First-principles data

With r2SCAN+rVV10, we obtain for PF5 adsorbed on the hydroxylated (0001) surface of α-Al2O3, with 15.3 bridging OH groups per nm² (adsorbed as the whole molecule, 0.73 per square nanometre) (remark: at best metastable, as a reacted form is lower in r2SCAN+rVV10; a bond of the surface opens) a shortest bond from adsorbate P to surface O of 1.78 Å, a smallest H-acceptor separation among surface-donated O-H···F hydrogen bonds of 1.88 Å and a largest change in P-F bond length on adsorption of 0.091 Å.
Calculations on PH3 on the bare (111) surface of bixbyite In2O3 (adsorbed as the whole molecule, 0.56 per square nanometre) with r2SCAN+rVV10 (remark: electrons probably enter the slab's conduction band, so it's sensitive to the cell and method; a lower structure may have been missed; a bond of the surface opens) yield a shortest bond from adsorbate P to surface O of 1.53 Å and a largest change in P-H bond length on adsorption of -0.023 Å.